First-principles data

crystal  symmetry  system  method  remark  result
Zr₄N₃  I4/mmm  -  PBEsol  -  density of states within about 0.2 eV of the Fermi level 0.476 states/eV per atom; shear modulus (Hill average) 105.2 GPa; Young's modulus (Hill average) 272.5 GPa; elastic constant C11 359.6 GPa; elastic constant C12 194.1 GPa; elastic constant C13 123.5 GPa
GaHf₂C  R3̄m  (112̄0) facet, 9.8 Å slab  vdW-DF2  doubtful: it includes the strain energy of another functional's geometry  surface energy 2.01 J/m²
Zn₃MgS₂Te₂  Pm  neutral antisite Mg on the Zn sublattice (site 1 of 3), 32-site supercell, all Δμ = 0 relative to the elemental phases  PBEsol  -  formation energy -0.86 eV
Ru₂HfGe  Fm3̄m  (110) facet, 6.6 Å slab  r2SCAN  -  surface energy 2.25 J/m²
AuTiZr₂  P4/mmm  -  r2SCAN  -  volume 20.0 Å³ per atom
Sc₂Y₂Ge₂N  I4/mmm  (100) facet, 4.3 Å slab  HSE06  -  computed band gap 0.00 eV
SnGe₇SeTe₇  P1  neutral antisite Se on the Te sublattice (site 6 of 7), supercell of 32 atoms  r2SCAN  -  computed gap between filled and empty levels 0.067 eV
FeNaSO₄F  P1̄  N-for-O substitution (site 4 of 4), 1 out of 16  PBEsol  -  substitution energy 2.71 eV